MACE-MPA-0 (machine-learned potential) predicts that orthorhombic W2Ta2C3N in Fmm2, #42 has a V/N of 11 Å3/atom.

DFT-PBE predicts that hexagonal ordered Hf0.5Zr0.5N in P-6m2, #187 (+2.4% biaxial strain in the (0001) plane) has a V/N of 12 Å3/atom.

LAK predicts that CdZrO3 in Pm-3m has a V/N of 14 Å3/atom.

MACE-MPA-0 (machine-learned potential) predicts that orthorhombic Cu7Ni in Cmmm, #65 (at 8 GPa) has a V/N of 11 Å3/atom.

DFT-PBE predicts that trigonal MoSi3C4 in P3m1, #156 has a V/N of 11 Å3/atom.

PET-OMAD-S (machine-learned potential) predicts that CdZnGa4O8 in F-43m (+3% uniaxial strain along [001]) has a V/N of 11 Å3/atom.

MACE-MPA-0 (machine-learned potential) gives monoclinic BiNaS2 in C2/m, #12 a V/N of 24 Å3/atom.

PET-OMat-S (machine-learned potential) gives Pd4Cu5Sn3 in P3m1 a V/N of 15 Å3/atom.